When rhombohedral Mn2NRh [R-3m, #166] is calculated with r²SCAN, the plasma frequency is 4.02 eV, the root-mean-square Fermi velocity is 3.80 ×10⁵ m/s, the resistivity–mean free path product (ρλ) is 12.5 ×10⁻¹⁶ Ω m², the smallest principal plasma frequency is 3.49 eV, the largest principal value of ωp is 4.26 eV and the resistivity–mean free path product along the best axis is 11.6 ×10⁻¹⁶ Ω m². When orthorhombic Ba2GeInSe5 [Cmc21, #36] is calculated with r2SCAN+rVV10, the plasma frequency is 1.53 eV, the root-mean-square Fermi velocity is 3.31 ×10⁵ m/s, the resistivity–mean free path product (ρλ) is 74.1 ×10⁻¹⁶ Ω m², the smallest principal plasma frequency is 0.23 eV, the largest principal value of ωp is 2.04 eV and the resistivity–mean free path product along the best axis is 49.5 ×10⁻¹⁶ Ω m².